[r2SCAN+U+rVV10] TiTl3Br6 (P21/c, #14): mean Tl Bader volume = 31.2 Å³, mean Ti Bader volume = 10.5 Å³, mean Br Bader volume = 36.2 Å³
[r2SCAN meta-GGA] MnVTi (Amm2, #38): mean Ti Bader volume = 11.5 Å³, mean V Bader volume = 14.7 Å³, mean Mn Bader volume = 16.4 Å³
[r2SCAN meta-GGA] PtCo2Ti6 (Immm, #71): mean Ti Bader volume = 12.1 Å³, mean Co Bader volume = 18.3 Å³, mean Pt Bader volume = 28.5 Å³
[r2SCAN meta-GGA] Zn4Ti (Imma, #74): mean Ti Bader volume = 11.3 Å³, mean Zn Bader volume = 15.4 Å³